Computed values

crystal & symmetry & case & theory & remark & work function [eV] \\
\hline
Pt$_3$AuZn$_4$(1 1 0) surface & P4/mmm & 4.0 Å thick film & r2SCAN meta-GGA & - & 4.76 \\
Ir$_2$Co$_5$(0 0 1) surface & C2/m & 5.6 Å thick film & r2SCAN meta-GGA & - & 4.65 \\
Cu$_4$Si(1 1 0) surface & I4/m & 7.9 Å thick film & r2SCAN-L & - & 4.00 \\
TaMoAs2 & P-3m1 & (10-10) surface, 8.6 Å film & HSE06 hybrid DFT & - & 4.65 \\
BaInP & - & (100) film, about 8 Å thick (on the ordered crystal's own axes) & HSEsol & - & 3.36 \\
ordered ScSe$_{0.8}$S$_{0.2}$(1 1 0) surface & I4/m & 12.0 Å thick film & WC & - & 2.92 \\
NbCoTe$_2$ & Cmce & isolated sheet, 1L & HISS & - & 4.91 \\
Ti$_2$CrAg(1 1 0) surface & P4/mmm & 6.4 Å thick film & DFT (PBEsol) & - & 4.33 \\
AgS$_2$(0 0 1) surface & Pa$\bar{3}$ & 12.2 Å thick film & HSE06 hybrid DFT & - & 5.53 \\
ordered W$_{0.5}$Mo$_{0.5}$Pt$_2$(1 1 0) surface & P4/mmm & 5.8 Å thick film & r2SCAN meta-GGA & - & 5.17 \\
In2PbF4 & - & neutral Pb-on-In antisite in a sheet, 28-atom cell & vdW-DF2 & doubtful & 3.08 \\
BaCu$_2$Si(1 0 0) surface & Pmmn & 12.5 Å thick film & vdW-DF-cx & - & 2.97 \\
VW$_2$Si$_6$(1 1 0) surface & I4/mmm & 6.7 Å thick film & r2SCAN meta-GGA & - & 4.26 \\
CaScAu$_4$ & - & (110)-oriented slab, ~10 Å thick & vdW-DF & - & 3.40 \\
Ti$_2$O$_3$ & - & (11$\bar{2}$0)-oriented slab, ~8 Å thick & DFT (PBEsol) & - & 3.80 \\
AuAg6Zn2 & C2/m & (001) surface, 9.5 Å film & vdW-DF2 & - & 4.78 \\